Computed values

Formula & Case & Method & Remark & Initial-state contribution to the O 1s binding energy shift from the average over O atoms in the defect-free film [eV] & Initial-state O 1s core-level binding energy shift relative to the same atom in the defect-free structure [eV] \\
\hline
amorphous InGaZnO4 of low density (4.75 g/cm³) & O atom (bonded to 1 In, 1 Ga and 1 Zn; 3.69 Å from the defect) at an O vacancy (charge +2; the missing O was bonded to 3 In; nearest metals In at 2.4 Å, In at 2.6 Å, In at 2.9 Å, Zn at 3.1 Å and In at 4.0 Å) & r2SCAN & not checked against measurements; a learned potential made the glass; without the cell's charged background, about 0.2 eV higher per unit of positive charge; with the core hole its sign may differ & 0.41 & 0.07 \\